Computed values

Within r2SCAN, Ba3 Bi1 F5 Mn1 in R-3m is found to have a magnetic moment per atom of 0.00 μB/atom.

LaMoO3 in Pnma was studied in r2SCAN+U, where its magnetic moment per atom equals 0.00 μB/atom.

C1 Fe1 Ga1 Mn2 in C2/m was studied in r2SCAN, where its magnetic moment per atom equals 0.00 μB/atom.

CdMnSe2 in Pna21 was studied in r2SCAN+rVV10, where its magnetic moment per atom equals 0.00 μB/atom.

Within PBEsol, Lu1 Pa1 Rh2 in P21/c is found to have a magnetic moment per atom of 0.00 μB/atom.

Within r2SCAN+rVV10, Bi1 Ir1 S3 in R-3 is found to have a magnetic moment per atom of 0.00 μB/atom.

Al1 Hf9 Os3 Si1 in P63/mmc was studied in r2SCAN, where its magnetic moment per atom equals 0.00 μB/atom.

Co5 Zr1 in F-43m was studied in r2SCAN, where its magnetic moment per atom equals 1.28 μB/atom.

Au1 Cl2 Na1 in I4/mcm was studied in r2SCAN, where its magnetic moment per atom equals 0.00 μB/atom.

Within r2SCAN+rVV10, As1 Ba1 Li1 in P63/mmc is found to have a magnetic moment per atom of 0.00 μB/atom.

Within r2SCAN+rVV10, TiFe2C in P4/nmm is found to have a magnetic moment per atom of 1.27 μB/atom.

Within r2SCAN+U, K5Co2F12 in C2/m (remark: the magnetic order is undecided) is found to have a magnetic moment per atom of 0.05 μB/atom.